DFT results

compound & space group & case & functional & remark & density of states within about 0.2 eV of the Fermi level [states/eV per atom] \\
\hline
ScVNO & R3m & (11-20) face, film 7.5 angstroms in thickness & DFT-PBE & doubtful & 0.678 \\